Simulation summary

Crystal & Space group & Case & Functional & Remark & Density of states within about 0.4 eV of the Fermi level [states/eV per atom] & Spin polarisation near the Fermi level [%] & Net spin moment of the cell [μB] & Largest spin moment on one atom [μB] \\
\hline
Y2MnCuC & P4/mmm & neutral Cu-on-Mn antisite, 30-atom cell & PBEsol & not the ground state; doubtful & 0.700 & -11.69 & 2.039 & 1.896 \\